Simulation summary

reaction MoH2Cp2* → MoH2(cyclo[CCHCHCHCH])(Cp)* + H* on Mo(110) precovered with 6.8 O per nm², 1.75 nm² of surface per periodic cell / optB88-vdW//rev-vdW-DF2 (remark: the same calculation in rev-vdW-DF2 missed its lab check on clean surfaces' barriers) / transition-state energy referenced to the vapor-phase reactant: -2.39 eV / ΔE<sub>TS</sub> relative to the clean surface (gas-phase reference for both): 1.01 eV
Si(110), with one H on each top Si atom, after adsorbing 3.2 HF per nm², removal of one surface atom as SiF2(g), 1.25 nm² cell / HSE06//r²SCAN+rVV10 (remark: not checked against measurements; a rebuilt layer, which a real surface needn't reach; an upper bound) / lowest-energy removal cost among the sites examined, any ligands taken off the surface: 1.85 eV
single Ru-for-Nb substitution 0.7 Å under the terminating Si plane of NbSi<sub>2</sub>(10-12) / BEEF-vdW on rescaled rev-vdW-DF2 geometries (remark: the same calculation in rev-vdW-DF2 missed its lab check on pure metals) / substitutional formation energy E<sub>form</sub> (Ru supplied by solid ruthenium, Nb removed to solid niobium): -0.25 eV / segregation energy relative to the equivalent site 4.1 Å below the surface (negative if this site is favored): -0.91 eV
gas-phase formation of BCl<sub>2</sub>CH<sub>3</sub> and Al(CH<sub>3</sub>)<sub>2</sub>Cl from BCl<sub>3</sub> and Al(CH<sub>3</sub>)<sub>3</sub> via ligand exchange / transition-state theory with Eckart tunneling on CCSD(T)//ωB97X-D3(BJ) (remark: not checked against measurements; overstated, as the saddle lies below the reactants) / log₁₀ of the rate coefficient in cm³ molecule⁻¹ s⁻¹ at 100 °C in the high-pressure limit: -16.0 / log₁₀ of the rate coefficient in cm³ molecule⁻¹ s⁻¹ at 200 °C in the high-pressure limit: -15.7 / log₁₀ of the rate coefficient in cm³ molecule⁻¹ s⁻¹ at 300 °C in the high-pressure limit: -15.4 / log₁₀ of the rate coefficient in cm³ molecule⁻¹ s⁻¹ at 400 °C in the high-pressure limit: -15.2
amorphous Al<sub>2</sub>O<sub>3</sub> (7.2 F nm⁻²), reaction AlCl2* + F* + SiCl4(g) → AlCl3* + SiFCl3(g) at a top Al atom (originally bonded to 2 O and 2 F), simulation cell with a 1.11 nm² cross-section parallel to the surface / RPBE//r²SCAN+rVV10 (remark: not checked against measurements; a state may be metastable; one patch of a glass that a learned potential made; the surface is metastable, as it has a lower form) / reaction energy of the ligand uptake step: 0.72 eV
gas-phase reaction SiBr3Cl → SiBr3 + Cl / ωB97M(2)//PBE0-D3(BJ) (remark: not checked against measurements) / reaction enthalpy at 298 K: 441.2 kJ mol⁻¹
cubic iridium in Fm-3m, titanium impurity atoms dissolved / optB86b-vdW on r²SCAN geometries (remark: the same calculation in r2SCAN missed its lab check on differences between solutes; this route is in doubt) / equilibrium vacancy-mechanism diffusion activation energy Q, measured from its lowest-energy site: 4.46 eV
methylated amorphous SiO<sub>2</sub> with 2.8 Si-CH<sub>3</sub>/nm² and 1.4 OH/nm² (model of SiOCH), reaction BuCCH → C6H9* + H* (by C-H scission, opening one of the surface's Si-O bonds; BuCCH = 1-hexyne), 1.45 nm² slab cell, gas phase at 10 Pa / transition-state theory on r²SCAN+rVV10 (remark: this method missed its lab check on sticking probabilities; one patch of a glass that a learned potential made; the slab may have a lower form; with estimated vibrations) / log10 of the prefactor of the reaction from the adsorbed state in s⁻¹ at 250 °C: 12.0 / log10 of the forward rate constant from the adsorbed state (s⁻¹) at 250 °C: -10.2
monoclinic HfO2 in P21/c, Fe on Hf's site, in its lowest form at each charge / DD-r²SCAN (remark: the spin is unsure; the supercell may bias an open shell's anisotropy; not checked against measurements) / algebraically smallest eigenvalue of P<sub>ij</sub>, the elastic dipole tensor, in the 0 charge state (positive if the crystal expands): -11.7 eV / second-largest principal component of the elastic dipole tensor for charge state 0 (positive if the defect expands the lattice): -3.6 eV / largest principal value of the elastic dipole tensor in charge state 0 (positive for lattice expansion): 0.7 eV
LaPd2Sb2 in P4/nmm, r2SCAN structure / HSE06 + Boltzmann transport with a constant mean free path (remark: the same calculation in r2SCAN missed its lab check) / weak-field ordinary Hall coefficient at 295 K with the magnetic field along the a axis: 4.96 ×10⁻¹⁰ m³/C / low-field ordinary R<sub>H</sub> (295 K, H ∥ c): -0.507 ×10⁻¹⁰ m³/C / ordinary ⟨R<sub>H</sub>⟩ (295 K, B → 0, orientation average): 3.14 ×10⁻¹⁰ m³/C
4H-carborundum, Mo interstitial, total spin moment of 1 μB in the +1 charge state and 0 μB in the 0 charge state / r2SCAN (remark: this method missed its lab check) / (+1/0) thermodynamic transition level above the valence band edge: 1.51 eV / (+1/0) thermodynamic transition level below the conduction band edge: 1.10 eV
gaseous TiMeCl2, name: dichloro(methyl)titanium / ωB97M-V//ωB97X-D3(BJ) / change in cation energy upon geometry optimization from the neutral structure: -0.42 eV / energy of the relaxed anion relative to the anion at the neutral geometry: -0.42 eV
CN adsorbed on Ru(10-15) / RPBE//rev-vdW-DF2 (remark: the same calculation in rev-vdW-DF2 missed its lab check) / E<sub>f</sub> [CH<sub>4</sub>(g)/NH<sub>3</sub>(g)/H<sub>2</sub>(g) reference]: 1.51 eV
near-interface Ga dangling bond with three N back-bonds at SiO<sub>2</sub> on both polar faces of Al<sub>0.25</sub>Ga<sub>0.75</sub>N, 0.6 Å into the Al0.25Ga0.75N from interface 1, the metal face, (0001), of Al0.25Ga0.75N against SiO2, total charge 0, reaction: Ga• + H2 → Ga-H + H / HISS + transition-state theory with a kT/h prefactor (remark: one path at one site in one model; the H2 is bound to the site; the released atom ends up bonded, not free; not checked against measurements) / log10(k<sub>f</sub>/s⁻¹) with zero-point energy correction at 125 °C: 1.0 / log10(k<sub>f</sub>/s⁻¹) with zero-point energy correction at 400 °C: 6.1 / zero-point-corrected log10 of the reverse reaction rate in s⁻¹ at 125 °C: 2.4 / zero-point-corrected log10 of the reverse reaction rate in s⁻¹ at 400 °C: 6.9
cubic zinc monoselenide in F-43m, antiphase boundary with (110) as its boundary plane, after in-plane rigid-body translation from the ideal structure, hole concentration 10×10²⁰ cm⁻³ / PBEsol on r²SCAN geometries (remark: not checked against measurements) / fault energy per unit area: 1495 mJ/m²
indium monoarsenide, substitutional Sn on the As site, charge state -1 / r2SCAN (remark: the host's gap nearly or wholly closes in this functional) / onsite force constant Φ<sub>ii</sub> of the tin atom along any direction: 10.3 eV/Å²
interstitial Ni in amorphous Al<sub>2</sub>O<sub>3</sub>, E<sub>F</sub> − E<sub>VBM</sub> = E<sub>g</sub>/2 / r2SCAN (remark: not checked against measurements; a learned potential made the glass) / stable charge state q: 1 e
Sc,Ta-codoped polar orthorhombic Hf<sub>0.5</sub>Zr<sub>0.5</sub>O<sub>2</sub> (Pca2₁) with 6.25% Sc and 6.25% Ta on the cation sites, unstressed, disorder represented by a single Hf<sub>14</sub>Zr<sub>14</sub>Sc<sub>2</sub>Ta<sub>2</sub>O<sub>64</sub> quasirandom cell / LDA (remark: not checked against measurements) / ε<sub>∞</sub> (mean): 5.39
monoclinic indium gallium zinc oxide in P2/m, substitutional Al on the Ga site paired with a F interstitial, chemically ordered cations, lowest-energy relaxed structure in each charge state / HSEsol (remark: not checked against measurements) / P<sub>min</sub> (q = -1, E<sub>F</sub> at VBM), lowest principal value of the elastic dipole tensor P<sub>ij</sub> (P > 0 for expansion): -2.3 eV / intermediate principal value of the elastic dipole tensor (positive = expansive) for charge state -1, Fermi level at the VBM: 6.4 eV / largest principal elastic dipole component, q = -1, Fermi level referenced to and set at the VBM (positive sign for lattice dilation): 11.7 eV
gas-phase formation of RuH(O)F<sub>3</sub> and BH<sub>2</sub>F from RuOF<sub>4</sub> and BH<sub>3</sub> via ligand exchange / PBE0-D3(BJ) on a saddle from the learned potential OrbMol-v2 (remark: not checked against measurements; DFT didn't confirm this saddle) / electronic energy change from the separated reactants to the transition structure on the singlet potential energy surface: -19.9 kJ mol⁻¹
(0001)-oriented β-Si<sub>3</sub>N<sub>4</sub> with 6.0 NH<sub>2</sub> and 6.0 NH surface species per nm², band of the N-H stretch of hydrogen-bonded NH2 bonded to two Si (the higher in wavenumber of 2 such; one mode per cell) at the reacting site before the step N-MoF5* + NH3 → N-MoF4(NH2)* + HF (earlier: MoF6 binds at N-H and loses F as HF; one surface proton had also moved), cell covering 1.5 square nanometres / rev-vdW-DF2 / average interatomic distance in the bonds that stretch: 1.056 Å
surface reaction SiH<sub>2</sub>I<sub>2</sub>_ads → SiH<sub>2</sub>I_ads + I_ads on C54-type TiSi<sub>2</sub>(131) terminated by both Si and Ti atoms (axis convention a < b < c) / harmonic transition-state theory on optB88-vdW//rev-vdW-DF2 (remark: the same calculation in rev-vdW-DF2 missed its lab check on barriers; it probably has a faster way to split) / log10(k<sub>rev</sub>/s⁻¹) at 300 °C, per site at unit coverages: 1.7 / log10 of the reactive sticking probability at 300 °C: 0.0
gaseous InHMe, name: hydrido(methyl)indium / binary-encounter-Bethe (BEB) theory on Hartree-Fock orbitals with an ωB97M-V threshold (remark: not checked against measurements) / total electron-impact ionization cross section at 8 eV: 0.169 Å² / total electron-impact ionization cross section at 10 eV: 0.598 Å² / total electron-impact ionization cross section at 12 eV: 1.18 Å² / total electron-impact ionization cross section at 15 eV: 2.10 Å² / total electron-impact ionization cross section at 20 eV: 3.91 Å² / total electron-impact ionization cross section at 30 eV: 6.03 Å²
pair of bare W(110) and, as its reference, amorphous SiO<sub>2</sub> with 4.1 OH/nm², initial uptake of isopropoxodimethylaluminium after the inhibitor bis(dimethylamino)dimethylsilane (100 Pa; a layer with a one-molecule gap in each cell wherever it stays), P<sub>prec</sub> = 10 Pa / transition-state theory on r²SCAN+rVV10 (no better than guessing on published processes) (remark: this method missed its lab check on sticking probabilities; first steps on ideal surfaces, not a film's selectivity; one patch of a glass that a learned potential made; the reference surface relaxed to a lower form; the slab has a lower form; this approach missed its lab check on selectivity; uptake on SiO2 may be too high; uptake on W(110) may be too high) / log10[uptake rate on W(110) / uptake rate on SiO<sub>2</sub>] at 150 °C: 0.1 / log10[uptake rate on W(110) / uptake rate on SiO<sub>2</sub>] at 250 °C: 0.3 / log10[uptake rate on W(110) / uptake rate on SiO<sub>2</sub>] at 350 °C: 0.7
In<sub>2</sub>S<sub>3</sub> monolayer in the α-In<sub>2</sub>Se<sub>3</sub> structural family, in a form with sixfold metals and the middle anion moved along a lattice vector, on its own relaxed lattice / PBEsol (remark: not checked against measurements) / ΔE relative to the polar phase: -54.96 meV per 5-atom cell
[Cu(CH<sub>2</sub>N<sub>5</sub>)(H<sub>2</sub>O)<sub>5</sub>]⁺ cation in water, octahedral, doublet, ligand bound by 1 ring N; ligand, in any protonation state: 5-aminotetrazolate / ωB97M-V/SMD//B3LYP-D4 with no outer waters / HOMO eigenvalue: -9.527 eV / LUMO energy (may be a diffuse state): -0.787 eV / Gibbs energy of solvation in a continuum solvent: -372.3 kJ mol⁻¹ / magnitude of the dipole moment with the center of mass as origin: 15.27 D
gas-phase reaction GaMe2(OtBu) → GaMe(OtBu) + Me / ωB97M(2)//PBE0-D3(BJ) (remark: not checked against measurements) / reaction enthalpy for bond cleavage at 298 K: 314.7 kJ mol⁻¹
aluminium antimonide, substitutional Hf on the Al site / DD-RSH-CAM (remark: this method missed its lab check on levels) / zero-phonon line (ZPL) for hole capture at q = 0: 1.09 eV / reorganization energy for hole capture by the q = 0 defect: 0.09 eV / peak photon energy emitted if hole capture by the 0 charge state is radiative: 1.00 eV / emission linewidth at 300 K for hole capture by the 0 charge state: 0.16 eV
initially bare bixbyite Y2O3(111), after adsorbing 3.1 HCl per nm², removal of one surface atom as YCl3(g), 1.94 nm² cell / rev-vdW-DF2//r²SCAN+rVV10 (remark: not checked against measurements; a rebuilt layer, which a real surface needn't reach; an upper bound) / lowest-energy removal cost among the sites examined, any ligands taken off the surface: 7.29 eV
isolated neutral Zr–Nb atom pair, pair energy minus the sum of the isolated-atom energies, lowest state found / scalar-relativistic Hartree-Fock (remark: not checked against measurements) / interaction potential at an internuclear distance of 0.3 Å: 10010.4 eV / interaction potential at an internuclear distance of 0.35 Å: 6740.1 eV / interaction potential at an internuclear distance of 0.4 Å: 4796.5 eV / interaction potential at an internuclear distance of 0.45 Å: 3403.7 eV / interaction potential at an internuclear distance of 0.5 Å: 2432.1 eV / interaction potential at an internuclear distance of 0.6 Å: 1348.9 eV
one P atom on free-standing monolayer h-BN with a divacancy / r²SCAN+rVV10 (remark: r2SCAN+rVV10 missed the one such barrier measured; the atom falls into the opening, which then holds it; a hop in from further out wasn't calculated; leaving the opening costs more) / activation energy for crossing the sheet from the site where it lands: 0.00 eV
bare AlN(10-10), band of the antisymmetric deformation of CH3 bonded to Si (mixed with the antisymmetric deformation of CH3 bonded to Al and Si; 4 modes per cell) at the reacting site after the step SiMe3(NMe2) → SiMe3* + NMe2*, 0.9 nm² cell / r²SCAN+rVV10 (remark: the product may have lower forms) / fraction of the band's vibrational character from the assigned motion: 66 %